Computed values

According to GFN1-xTB (tight binding), ordered W₀.₅Mo₀.₅S₁.₅Se₀.₅ [P3m1] (remark: doubtful: it relaxed to a cell whose proportions differ from the given one's by over 8%) has a calculated band gap of 0.71 eV.
At the DFT (LDA) level, Ba₂GeTe₄ [P2₁/m] (remark: doubtful: it includes the strain energy of another functional's geometry) shows a formation enthalpy of -0.99 eV/atom.